Calculated properties

When Tb5SnTe4 (space group I4/m) is calculated with DFT-PBEsol, the formation energy is -1.30 eV atom⁻¹.